DFT results

ordered Sr0.5Ca0.5 in Pmma, #51 by r2SCAN => interband ε2 (0.5 eV) 45, interband ε2 (0.75 eV) 33, interband ε2 (1 eV) 25, interband ε2 (1.25 eV) 19, interband ε2 (1.5 eV) 17, interband ε2 (2 eV) 8.1
CrLaF6 in R-3m, #166 by r²SCAN+U => mean electron effective mass 9.00 electron masses
In2CdAg2 in C2/m, #12 by r2SCAN => states at the Fermi level per eV per atom of its element (Ag 4d) 0.043, states at the Fermi level per eV per atom of its element (Cd 4d) 0.004, states at the Fermi level per eV per atom of its element (In 5s) 0.087, states at the Fermi level per eV per atom of its element (In 5p) 0.30
BiSe2 in P1, #1 by r²SCAN+rVV10 shifted to the HSE06 gap => refractive index at long wavelengths 3.67, electronic permittivity 13.5, refractive index at 589 nm 5.02, birefringence at long wavelengths 0.421, birefringence at 589 nm 0.645, onset of direct absorption at 1 per μm 1.65 eV
NaCeAu2P2 in P-3m1 by r2SCAN => electrons per atom (filled shells, Ce 5d) 2.1, band centre from the Fermi level (filled shells, Ce 5d) -3.86 eV, electrons per atom (filled shells, Ce 4f) 1.2, band centre from the Fermi level (filled shells, Ce 4f) -0.46 eV, electrons per atom (filled shells, Au 5d) 9.6, band centre from the Fermi level (filled shells, Au 5d) -5.36 eV
Sn5Sb4Te in Immm, #71 by r²SCAN+rVV10 => elastic constant (C44) 19.6 GPa, elastic constant (C55) 44.2 GPa, elastic constant (C66) 18.1 GPa
ZrIn3F7 in P1, #1 by r²SCAN+rVV10 => mean Bader charge (In) 0.90 e, mean Bader charge (Zr) 2.86 e, mean Bader charge (F) -0.79 e
W4LaO12 in Im-3m, #229 by r²SCAN+U => electrons per atom (filled shells, O 2p) 4.8, band centre from the Fermi level (filled shells, O 2p) -5.54 eV
MoTiSb4 in Cm, #8 by r2SCAN => electrons per atom (filled shells, Sb 5p) 3.3, band centre from the Fermi level (filled shells, Sb 5p) -3.39 eV
TaZr2 in Cm, #8 by r2SCAN => reflectance (450 nm) 49 %, reflectance (550 nm) 52 %, reflectance (633 nm) 59 %, reflectance (650 nm) 60 %
GaRh2B2 in I4/mmm, #139 by r2SCAN => bulk modulus 226 GPa
Rh2Ga5 in C2/c by r2SCAN => interband ε2 (0.5 eV) 22, interband ε2 (0.75 eV) 26, interband ε2 (1 eV) 24, interband ε2 (1.25 eV) 31, interband ε2 (1.5 eV) 34, interband ε2 (2 eV) 25
RuMoVNb in F-43m, #216 by r2SCAN (remark: metallic, and in good metals electrons carry most of the heat) => bulk over shear modulus 2.20, longitudinal sound speed 6.47 km/s, transverse sound speed 3.45 km/s, mean sound speed 3.85 km/s, Debye temperature 465 K, minimum lattice thermal conductivity 1.2 W/(m K)
Mn7Zr4Ge6 in Im-3m, #229 by r2SCAN => electrons per atom (filled shells, Zr 4d) 3.2, band centre from the Fermi level (filled shells, Zr 4d) -2.32 eV, electrons per atom (filled shells, Mn 3d) 5.7, band centre from the Fermi level (filled shells, Mn 3d) -2.54 eV, electrons per atom (filled shells, Ge 4s) 1.4, band centre from the Fermi level (filled shells, Ge 4s) -9.25 eV
Ca2RuGa in R3m by r²SCAN+rVV10 => width of hyperbolic range 0.00 eV, mean interband ε2 from 800 to 2500 nm 23
Pt4Ni5 in I4/mmm, #139 by r2SCAN => shear modulus 79.9 GPa, Young's modulus 214 GPa, Poisson ratio 0.34, density 15.3 g/cm³, hydrostatic bulk modulus 219 GPa, universal anisotropy index 0.43
InZnMgBr5 in C2/c, #15 by r²SCAN+rVV10 => mean Bader basin volume (Mg) 6.0 Å³, mean Bader basin volume (Zn) 13.7 Å³, mean Bader basin volume (In) 30.9 Å³, mean Bader basin volume (Br) 37.2 Å³
Ag7S2F2 in C2/m, #12 by r2SCAN => plasma frequency 2.26 eV, rms Fermi velocity 6.29 ×10⁵ m/s, resistivity times mean free path 61.4 ×10⁻¹⁶ Ω m², lowest plasma frequency 1.06 eV, highest plasma frequency 3.59 eV, resistivity times mean free path along best axis 24.7 ×10⁻¹⁶ Ω m²
cubic MnKF3 by r²SCAN+U => field gradient Vzz (K) 0.00 ×10²¹ V/m², field gradient Vzz (Mn) 0.00 ×10²¹ V/m², field gradient Vzz (F) 5.73 ×10²¹ V/m², field gradient's asymmetry (F) 0.00
Rh4FeMg3 in Pmmm, #47 by r2SCAN => plasma frequency 4.46 eV, rms Fermi velocity 5.82 ×10⁵ m/s, resistivity times mean free path 15.4 ×10⁻¹⁶ Ω m², lowest plasma frequency 2.27 eV, highest plasma frequency 6.11 eV, resistivity times mean free path along best axis 8.47 ×10⁻¹⁶ Ω m²
ordered LaGe0.5Si1.5 in Imm2, #44 by r2SCAN => nearest neighbours (Si–Si) 2.33 Å, nearest neighbours (Ge–Si) 2.40 Å, nearest neighbours (La–Si) 3.15 Å
Li2Pt3Sb2 in R3m by r2SCAN => plasma frequency 4.75 eV, rms Fermi velocity 5.85 ×10⁵ m/s, resistivity times mean free path 14.3 ×10⁻¹⁶ Ω m², lowest plasma frequency 4.24 eV, highest plasma frequency 4.99 eV, resistivity times mean free path along best axis 13.6 ×10⁻¹⁶ Ω m²
Ga5Co3Y2 in Ibam, #72 by r2SCAN => electrons per atom (filled shells, Y 4d) 2.2, band centre from the Fermi level (filled shells, Y 4d) -2.42 eV, electrons per atom (filled shells, Co 3d) 7.9, band centre from the Fermi level (filled shells, Co 3d) -1.64 eV, electrons per atom (filled shells, Ga 4s) 1.1, band centre from the Fermi level (filled shells, Ga 4s) -6.57 eV
In2Au4La3 in C2/m, #12 by r2SCAN => width of hyperbolic range 0.00 eV, mean interband ε2 from 800 to 2500 nm 40
Pd12Y4Si in Im-3m, #229 by r2SCAN => mean Bader charge (Y) 1.78 e, mean Bader charge (Pd) -0.69 e, mean Bader charge (Si) 1.18 e
ZnCoY2C in P4/mmm, #123 by r2SCAN => colour CIELAB (L*) 76, colour CIELAB (a*) -4, colour CIELAB (b*) 0.00, colour CIELAB (C*) 4
YBa2CsCl8 in P2/m, #10 by r²SCAN+rVV10 => energy above hull 90 meV/atom, cohesive energy 4.43 eV/atom, density 3.37 g/cm³
Os2YSi2 in I4/mmm, #139 by r2SCAN => mean interband ε2 from 800 to 2500 nm 24
Bi2Sc2Ca2P in I4/mmm, #139 by r²SCAN+rVV10 => field gradient Vzz (P) 3.21 ×10²¹ V/m², field gradient's asymmetry (P) 0.00
corundum-type In2S3 by r2SCAN => mean electron effective mass 0.11 electron masses
IrRhSr2Si2 in P-4m2, #115 by r²SCAN+rVV10 => mean Bader charge (Sr) 1.21 e, mean Bader charge (Rh) -0.94 e, mean Bader charge (Ir) -1.73 e, mean Bader charge (Si) 0.12 e
Mg17La2 in R-3m, #166 by r2SCAN => nearest neighbours (Mg–Mg) 2.96 Å, nearest neighbours (La–Mg) 3.57 Å